Relaxed structures from a DFT study of cyclo[CH(SiCl2)CHCHCHCH] adsorbed on Si/Ti-terminated Ti5Si3(0001)

They can include metastable forms and reference structures, such as a clean host or a free molecule. Learned potentials proposed many of the starting structures, and made any amorphous part.

A slab (C5Cl2H5Si37Ti54, net moment 1.3 μB), relaxed in rev-vdW-DF2 with the first 48 atoms held:
103
Lattice="12.894 0 0 -6.447 11.1665 0 0 0 25" pbc="T T F"
Si 6.447 0.807 6
Si 2.525 1.458 6
Si 10.369 1.458 6
Ti 0 1.858 6
Ti 4.838 2.793 6
Ti 8.056 2.793 6
Si 0 4.529 6
Si 3.922 5.18 6
Si 8.972 5.18 6
Ti 6.447 5.58 6
Ti -1.609 6.515 6
Ti 1.609 6.515 6
Si 6.447 8.251 6
Si -2.525 8.902 6
Si 2.525 8.902 6
Ti 0 9.303 6
Ti -4.838 10.237 6
Ti 4.838 10.237 6
Ti 4.298 0 7.276
Ti 8.596 0 7.276
Ti -2.149 3.722 7.276
Ti 2.149 3.722 7.276
Ti -4.298 7.444 7.276
Ti 4.298 7.444 7.276
Ti 1.609 0.929 8.552
Ti 11.285 0.929 8.552
Ti 6.447 1.864 8.552
Si 3.922 2.264 8.552
Si 8.972 2.264 8.552
Si 0 2.915 8.552
Ti 4.838 4.651 8.552
Ti 8.056 4.651 8.552
Ti 0 5.586 8.552
Si -2.525 5.987 8.552
Si 2.525 5.987 8.552
Si 6.447 6.637 8.552
Ti -1.609 8.373 8.552
Ti 1.609 8.373 8.552
Ti 6.447 9.308 8.552
Si -3.922 9.709 8.552
Si 3.922 9.709 8.552
Si 0 10.36 8.552
Ti 4.298 0 9.829
Ti 8.596 0 9.829
Ti -2.149 3.722 9.829
Ti 2.149 3.722 9.829
Ti -4.298 7.444 9.829
Ti 4.298 7.444 9.829
Ti 1.559 6.541 11.042
Ti -4.845 10.266 11.019
Ti 4.866 10.264 11.008
Si 6.439 0.796 11.09
Si 2.57 1.483 11.143
Ti 0.002 1.797 11.078
Ti 4.864 2.832 11.06
Ti 8.025 2.821 11.053
Si -0.003 4.488 11.116
Si 9.002 5.205 11.145
Ti 6.435 5.569 11.104
Ti -1.58 6.536 11.061
Si 6.449 8.233 11.094
Si -2.549 8.927 11.13
Si 2.559 8.92 11.127
Ti 0.007 9.278 11.079
Si 10.322 1.489 11.168
Si 3.869 5.21 11.15
Ti 4.34 0.011 12.518
Ti 8.517 0.03 12.499
Ti -2.131 3.732 12.534
Ti 2.127 3.706 12.521
Ti -4.299 7.469 12.51
Ti 4.308 7.458 12.537
Ti 6.486 9.552 13.404
Si 3.871 9.793 13.409
Ti 1.536 0.882 13.546
Ti 6.444 1.888 13.504
Ti 8.026 4.651 13.543
Ti -0.007 5.603 13.522
Si 2.535 5.95 13.512
Ti -1.584 8.361 13.526
Ti 1.587 8.359 13.53
Ti 11.345 0.912 13.626
Si 3.876 2.242 13.572
Si 9.011 2.252 13.551
Si 0.004 2.936 13.633
Ti 4.852 4.641 13.554
Si -2.569 5.977 13.574
Si 6.497 6.704 13.624
Si -3.852 9.715 13.554
Si -0.006 10.381 13.646
Si 4.844 8.238 14.93
Cl 6.448 3.684 15.247
Cl 0.006 7.417 15.242
C 6.456 11.036 15.23
H 0.974 0.363 15.552
C 6.367 9.569 15.659
C 11.708 0.478 15.89
H 11.546 1.561 15.974
H 7.28 9.078 16.01
C 5.112 9.388 16.504
C 4.484 10.705 16.527
H 3.544 10.92 17.035
H 5.144 8.826 17.444

A slab (C5Cl2H5Si37Ti54, net moment 1 μB), relaxed in rev-vdW-DF2 with the first 48 atoms held:
103
Lattice="12.894 0 0 -6.447 11.1665 0 0 0 25" pbc="T T F"
Si 6.447 0.807 6
Si 2.525 1.458 6
Si 10.369 1.458 6
Ti 0 1.858 6
Ti 4.838 2.793 6
Ti 8.056 2.793 6
Si 0 4.529 6
Si 3.922 5.18 6
Si 8.972 5.18 6
Ti 6.447 5.58 6
Ti -1.609 6.515 6
Ti 1.609 6.515 6
Si 6.447 8.251 6
Si -2.525 8.902 6
Si 2.525 8.902 6
Ti 0 9.303 6
Ti -4.838 10.237 6
Ti 4.838 10.237 6
Ti 4.298 0 7.276
Ti 8.596 0 7.276
Ti -2.149 3.722 7.276
Ti 2.149 3.722 7.276
Ti -4.298 7.444 7.276
Ti 4.298 7.444 7.276
Ti 1.609 0.929 8.552
Ti 11.285 0.929 8.552
Ti 6.447 1.864 8.552
Si 3.922 2.264 8.552
Si 8.972 2.264 8.552
Si 0 2.915 8.552
Ti 4.838 4.651 8.552
Ti 8.056 4.651 8.552
Ti 0 5.586 8.552
Si -2.525 5.987 8.552
Si 2.525 5.987 8.552
Si 6.447 6.637 8.552
Ti -1.609 8.373 8.552
Ti 1.609 8.373 8.552
Ti 6.447 9.308 8.552
Si -3.922 9.709 8.552
Si 3.922 9.709 8.552
Si 0 10.36 8.552
Ti 4.298 0 9.829
Ti 8.596 0 9.829
Ti -2.149 3.722 9.829
Ti 2.149 3.722 9.829
Ti -4.298 7.444 9.829
Ti 4.298 7.444 9.829
Ti 8.01 2.806 11.034
Ti 1.571 6.541 11.022
Ti 0 9.279 11.043
Si 6.438 0.763 11.112
Si 2.537 1.459 11.064
Ti -0.015 1.821 11.076
Ti 4.844 2.804 11.076
Si 3.873 5.213 11.123
Ti 6.433 5.549 11.071
Ti -1.555 6.548 11.088
Si 6.442 8.217 11.089
Si -2.548 8.93 11.107
Si 2.55 8.915 11.088
Ti -4.862 10.241 11.069
Ti 4.872 10.26 11.106
Si 10.323 1.473 11.169
Si 0.013 4.492 11.156
Si 8.995 5.201 11.159
Ti 4.254 0.025 12.537
Ti -2.145 3.719 12.473
Ti 2.187 3.657 12.506
Ti -4.321 7.484 12.507
Ti 4.308 7.504 12.533
Ti 2.164 11.101 12.526
Ti 1.537 0.863 13.421
Ti 4.899 4.612 13.447
Ti 1.464 8.286 13.433
Ti 6.42 1.929 13.455
Si 8.896 2.237 13.461
Si 2.587 5.942 13.479
Si -2.559 5.993 13.486
Ti -1.512 8.353 13.479
Ti 6.453 9.321 13.473
Si 0.055 2.897 13.583
Ti 0.057 5.64 13.644
Si 6.445 6.623 13.624
Si -0.018 10.399 13.572
Ti 11.229 0.975 13.708
Si 3.939 2.271 13.723
Si -3.917 9.704 13.678
Si 3.945 9.726 13.729
Ti 8.085 4.655 13.786
Si -2.038 3.666 14.867
C -1.603 6.412 15.338
C -0.298 7.21 15.283
H -0.304 8.258 15.637
C 0.732 6.321 15.806
H -2.437 6.931 15.828
C -1.282 5.041 16.009
C 0.232 5.031 15.978
Cl 10.857 1.805 16.144
Cl 8.341 4.642 16.085
H 1.736 6.647 16.079
H 0.823 4.197 16.353
H -1.684 4.97 17.038

A slab (C5Cl2H5Si37Ti54, net moment 2.9 μB), relaxed in rev-vdW-DF2 with the first 48 atoms held:
103
Lattice="12.894 0 0 -6.447 11.1665 0 0 0 25" pbc="T T F"
Si 6.447 0.807 6
Si 2.525 1.458 6
Si 10.369 1.458 6
Ti 0 1.858 6
Ti 4.838 2.793 6
Ti 8.056 2.793 6
Si 0 4.529 6
Si 3.922 5.18 6
Si 8.972 5.18 6
Ti 6.447 5.58 6
Ti -1.609 6.515 6
Ti 1.609 6.515 6
Si 6.447 8.251 6
Si -2.525 8.902 6
Si 2.525 8.902 6
Ti 0 9.303 6
Ti -4.838 10.237 6
Ti 4.838 10.237 6
Ti 4.298 0 7.276
Ti 8.596 0 7.276
Ti -2.149 3.722 7.276
Ti 2.149 3.722 7.276
Ti -4.298 7.444 7.276
Ti 4.298 7.444 7.276
Ti 1.609 0.929 8.552
Ti 11.285 0.929 8.552
Ti 6.447 1.864 8.552
Si 3.922 2.264 8.552
Si 8.972 2.264 8.552
Si 0 2.915 8.552
Ti 4.838 4.651 8.552
Ti 8.056 4.651 8.552
Ti 0 5.586 8.552
Si -2.525 5.987 8.552
Si 2.525 5.987 8.552
Si 6.447 6.637 8.552
Ti -1.609 8.373 8.552
Ti 1.609 8.373 8.552
Ti 6.447 9.308 8.552
Si -3.922 9.709 8.552
Si 3.922 9.709 8.552
Si 0 10.36 8.552
Ti 4.298 0 9.829
Ti 8.596 0 9.829
Ti -2.149 3.722 9.829
Ti 2.149 3.722 9.829
Ti -4.298 7.444 9.829
Ti 4.298 7.444 9.829
Ti 1.543 6.525 11.017
Ti -4.869 10.258 11.016
Si 6.438 0.8 11.07
Si 2.547 1.471 11.107
Si 10.336 1.489 11.14
Ti 0 1.8 11.06
Ti 4.86 2.831 11.107
Ti 8.034 2.809 11.063
Si -0.011 4.468 11.115
Si 8.989 5.192 11.081
Ti 6.425 5.548 11.098
Ti -1.592 6.533 11.079
Si 6.448 8.209 11.089
Si -2.565 8.943 11.12
Si 2.527 8.915 11.148
Ti -0.019 9.294 11.062
Ti 4.842 10.249 11.064
Si 3.86 5.216 11.212
Ti 8.528 0.048 12.486
Ti 4.332 0.104 12.529
Ti 2.146 3.647 12.536
Ti 10.712 3.742 12.54
Ti -4.261 7.422 12.501
Ti 4.316 7.489 12.505
Si 2.476 5.967 13.411
Ti 6.563 9.478 13.423
Ti 1.524 0.867 13.548
Ti 6.453 1.91 13.462
Ti 8.013 4.622 13.452
Ti -0.012 5.595 13.484
Ti -1.557 8.353 13.458
Si -3.81 9.706 13.499
Si 3.841 9.756 13.54
Si -0.032 2.927 13.606
Si 6.524 6.657 13.592
Si -0.013 10.361 13.623
Ti 11.367 0.833 13.673
Si 8.963 2.271 13.653
Si -2.506 6.001 13.694
Ti 1.557 8.35 13.729
Si 3.963 2.329 13.752
Ti 4.76 4.778 13.783
Si 4.556 7.618 14.901
C 6.451 10.963 15.234
C 6.372 9.485 15.55
H 0.901 0.331 15.64
C 4.192 10.394 15.565
C 11.571 0.377 15.671
Cl 1.537 8.109 16.005
H 7.226 8.994 16.026
C 4.979 9.139 16.032
H 3.187 10.524 15.976
Cl 4.486 5.691 16.178
H 11.51 1.093 16.496
H 4.865 8.977 17.121

A slab (C5Cl2H5Si37Ti54, net moment 3.6 μB), relaxed in rev-vdW-DF2 with the first 48 atoms held:
103
Lattice="12.894 0 0 -6.447 11.1665 0 0 0 25" pbc="T T F"
Si 6.447 0.807 6
Si 2.525 1.458 6
Si 10.369 1.458 6
Ti 0 1.858 6
Ti 4.838 2.793 6
Ti 8.056 2.793 6
Si 0 4.529 6
Si 3.922 5.18 6
Si 8.972 5.18 6
Ti 6.447 5.58 6
Ti -1.609 6.515 6
Ti 1.609 6.515 6
Si 6.447 8.251 6
Si -2.525 8.902 6
Si 2.525 8.902 6
Ti 0 9.303 6
Ti -4.838 10.237 6
Ti 4.838 10.237 6
Ti 4.298 0 7.276
Ti 8.596 0 7.276
Ti -2.149 3.722 7.276
Ti 2.149 3.722 7.276
Ti -4.298 7.444 7.276
Ti 4.298 7.444 7.276
Ti 1.609 0.929 8.552
Ti 11.285 0.929 8.552
Ti 6.447 1.864 8.552
Si 3.922 2.264 8.552
Si 8.972 2.264 8.552
Si 0 2.915 8.552
Ti 4.838 4.651 8.552
Ti 8.056 4.651 8.552
Ti 0 5.586 8.552
Si -2.525 5.987 8.552
Si 2.525 5.987 8.552
Si 6.447 6.637 8.552
Ti -1.609 8.373 8.552
Ti 1.609 8.373 8.552
Ti 6.447 9.308 8.552
Si -3.922 9.709 8.552
Si 3.922 9.709 8.552
Si 0 10.36 8.552
Ti 4.298 0 9.829
Ti 8.596 0 9.829
Ti -2.149 3.722 9.829
Ti 2.149 3.722 9.829
Ti -4.298 7.444 9.829
Ti 4.298 7.444 9.829
Ti -0.001 1.812 11.019
Ti -0.014 9.25 11.021
Ti -4.861 10.246 11.043
Si 2.544 1.472 11.085
Ti 4.878 2.805 11.112
Ti 8.012 2.8 11.071
Si 0.006 4.471 11.127
Si 3.895 5.187 11.081
Si 8.979 5.188 11.06
Ti 6.439 5.554 11.063
Ti -1.596 6.517 11.079
Ti 1.58 6.519 11.082
Si 6.458 8.213 11.115
Si -2.57 8.916 11.112
Ti 4.895 10.267 11.078
Si 6.441 0.752 11.181
Si 10.338 1.487 11.159
Si 2.556 8.913 11.154
Ti 4.238 0.054 12.525
Ti 2.218 3.703 12.538
Ti 10.702 3.791 12.504
Ti 4.306 7.389 12.508
Ti 8.601 7.386 12.535
Ti 2.15 11.165 12.501
Ti 1.454 0.838 13.43
Ti 7.959 4.602 13.414
Si -0.076 10.304 13.439
Si -0.005 2.993 13.47
Ti 4.854 4.65 13.468
Ti -0.007 5.652 13.453
Ti -1.572 8.311 13.451
Ti 6.474 9.401 13.489
Si 3.928 9.666 13.474
Ti 11.367 0.957 13.628
Si 8.993 2.3 13.584
Si -3.897 9.666 13.567
Ti 6.478 1.763 13.731
Si 3.963 2.277 13.742
Si -2.512 5.993 13.731
Si 2.499 5.995 13.662
Si 6.448 6.64 13.665
Ti 1.626 8.402 13.713
Si 2.15 11.129 14.922
C 4.817 10.289 15.33
C 6.137 11.061 15.274
H -5.841 10.566 15.647
C -0.606 1.232 15.775
H 4.874 9.311 15.826
C 10.909 1.409 15.927
C 10.211 0.067 15.996
H 0.159 1.952 16.065
Cl 1.713 8.878 16.058
Cl 7.035 1.045 16.159
H 10.456 2.324 16.305
H 3.549 10.935 17.041
